Simulation summary

CrB-type GeY by DFT (PBEsol) => transverse speed of sound in a polycrystal 3.112 km/s, elastic Debye temperature 365.9 K
AuZn₂ (#71) by DFT (PBEsol) => transverse speed of sound in a polycrystal 1.320 km/s, elastic Debye temperature 180.9 K
Sc4AsTeSeS (Imma), Imma order with 100% unlike pairs by MACE-MPA-0 (machine-learned potential) => transverse speed of sound in a polycrystal 3.208 km/s, elastic Debye temperature 384.1 K
Cu₂HgSnTe₄ (#40) by SevenNet-l3i5 (machine-learned potential) => transverse speed of sound in a polycrystal 1.473 km/s, elastic Debye temperature 156.9 K
CuRu₃Ti₄ (#69) by PET-OMAD-S (machine-learned potential) => transverse speed of sound in a polycrystal 3.009 km/s, elastic Debye temperature 415.4 K
Y3Sc3C2 (C2/m), C2/m order with 61% unlike pairs by DFT (PBEsol) => transverse speed of sound in a polycrystal 3.113 km/s, elastic Debye temperature 368.8 K
BaHgI₂O₂Pb (#8) by HSE06 hybrid DFT => transverse speed of sound in a polycrystal 1.286 km/s, elastic Debye temperature 140.3 K
F₅FrKMn (#47) by DFT (PBEsol) => transverse speed of sound in a polycrystal 1.452 km/s, elastic Debye temperature 179.9 K
Au₂MgS₂Se₂Si (#5) by DFT (PBEsol) => transverse speed of sound in a polycrystal 1.489 km/s, elastic Debye temperature 175.9 K
Mo₃Nb₂Ta (#139), ordered I4/mmm structure with 67% unlike-atom pairs by PET-OMat-S (machine-learned potential) => transverse speed of sound in a polycrystal 2.297 km/s, elastic Debye temperature 300.7 K
Ge₃Mg₆Si (#74) by SevenNet-l3i5 (machine-learned potential) => transverse speed of sound in a polycrystal 1.973 km/s, elastic Debye temperature 244.6 K
Tl4CdHgS4 (P2/m) by r2SCAN meta-GGA => transverse speed of sound in a polycrystal 0.908 km/s, elastic Debye temperature 99.18 K
Co₇La₃Pd₂ (#166) by DFT (PBEsol) => transverse speed of sound in a polycrystal 1.360 km/s, elastic Debye temperature 184.4 K
GdPt3Ge (P4mm), on the lattice of ScPt3Ge by r2SCAN meta-GGA => transverse speed of sound in a polycrystal 2.110 km/s, elastic Debye temperature 267.3 K
CuNiP₂Sr (#5) by PET-OMat-S (machine-learned potential) => transverse speed of sound in a polycrystal 3.231 km/s, elastic Debye temperature 422.3 K
CrV (#74) by r2SCAN meta-GGA => transverse speed of sound in a polycrystal 3.269 km/s, elastic Debye temperature 475.9 K